DFT results

[r2SCAN] cubic yttrium dialuminide (Fd-3m), (110) facet: γ_surf = 1.42 J m⁻²
[r2SCAN+rVV10] tetragonal Cu2MgGeTe4 (I-42m), (001) facet (remark: may be polar): γ_surf = 0.91 J m⁻²